## tetragonal Ca4Sn2N (I4_1/amd, no. 141)
DFT-HSE06 results
density of states within about 0.4 eV of the Fermi energy: 0.389 states/eV per atom

## A15 Ta3Au (Pm-3n), Mn substituting for Ta, 1 in 24
DFT-PBEsol results
density of states within about 0.4 eV of the Fermi energy: 1.067 states/eV per atom
spin polarisation near the Fermi level: -3.18 %
total magnetization of the cell: 2.966 μ_B
maximum spin magnetic moment on a single atom: 2.386 μ_B

## monoclinic W3SnS4Se4 (Pm, no. 6), V_Se⁰ center (site 1 of 4), 24-atom cell
HSEsol results
density of states within about 0.4 eV of the Fermi energy: 0.119 states/eV per atom

## tetragonal Co2WSi2 (I4/mmm, no. 139), Mo_W center, 1 in 5
HSE12s results
density of states within about 0.4 eV of the Fermi energy: 0.386 states/eV per atom

## monoclinic Rb2Cu2HfTe4 (C2/m, no. 12), As_Te center (3-fold site), 4.17% As
DFT (LDA) results
density of states within about 0.4 eV of the Fermi energy: 0.177 states/eV per atom

## B1 cadmium monoxide, As_O center, 1 in 16
DFT-r2SCAN results
density of states within about 0.4 eV of the Fermi energy: 0.229 states/eV per atom

## orthorhombic Sc8BiSbTe6 (Fmm2, no. 42)
HISS results
density of states within about 0.4 eV of the Fermi energy: 0.395 states/eV per atom

## monoclinic Ca3PtPd2Ni6 (C2/m, no. 12)
DFT-PBEsol results
remark: doubtful: it relaxed to a cell whose proportions differ from the given one's by over 8%
density of states within about 0.4 eV of the Fermi energy: 0.971 states/eV per atom
spin polarisation near the Fermi level: -13.55 %
maximum spin magnetic moment on a single atom: 0.207 μ_B